Computed values

formula	space group	system	method	remark	result	lab value
α-AuF6O2	-	at 2 GPa	r2SCAN+D3(BJ)	-	longest center-to-vertex distance in the O coordination polyhedron 1.134 Å; dilatation ΔV/V -7.671 %	-
Cu2STe3V	No. 8	-	HSE06+D3(BJ)	-	near-Fermi-level density of states (DOS, window half-width ≈ 0.4 eV) 0.343 states/eV per atom; energy of mixing ΔE_mix (reference states: Cu2VS4 and Cu2VTe4, both in space group P-42m) -22.26 meV atom⁻¹	-
F6GaV	No. 148	-	DFT (PBEsol)	-	net magnetization 0.25 μB/atom	-
BGa3Ta3	No. 44	-	DFT (PBEsol)	-	calculated electronic band gap 0.00 eV	-
Ba2Zn3Si	P-6m2	-	PET-OMAD-S (machine-learned potential)	without LO-TO splitting	highest Γ-point phonon frequency 268 1/cm	-
F6MnPb	No. 166	-	r2SCAN+rVV10	-	ΔE_f -2.74 eV/atom	-
ordered Ca5Mg0.5Cd0.5	No. 139	-	DFT-LDA	-	near-Fermi-level density of states (DOS, window half-width ≈ 0.4 eV) 1.096 states/eV per atom	-
VZn	P21/m	on the lattice of VCu	DFT (PBEsol)	-	⟨d_NN⟩ 2.400 Å; average Zn-site bond length (12 nearest neighbors) 2.597 Å	-
IrMo2Rh	No. 123	-	DFT (PBEsol)	-	bulk modulus B 319 GPa	-
beta-NaFeO2-type zinc germanium nitride	-	-1% uniaxial strain along [100]	HSE06 hybrid DFT	-	calculated electronic band gap 3.25 eV	unstrained ZnGeN2 (Pna21): band gap 3.4 eV (direct)
BaGeSrZn	No. 38	-	DFT (PBEsol)	-	ΔE_f -0.40 eV/atom	-
Al2Hf	No. 191	-	TM	-	atomic volume 17.2 Å³/atom	-
CLiSc	No. 216	+2% uniaxial strain along [111]	DFT (PBEsol)	-	E(ε) − E(0) 1.737 meV atom⁻¹; longitudinal stress in uniaxial tension (+) or compression (−) 2.413 GPa	-
GaHI	No. 71	-	DFT (PBEsol)	-	conduction-band effective mass 0.29 m₀	-
chalcostibite copper antimony disulfide	-	at 8 GPa	r2SCAN meta-GGA	-	calculated electronic band gap 0.90 eV	CuSbS2 (Pnma): band gap 1.5 eV (direct, p-type)
L12 Pd3Pt	No. 221	-	HSE06 hybrid DFT	-	minimum optical phonon frequency ω_min at the Γ point (imaginary modes negative) 133.7 1/cm	-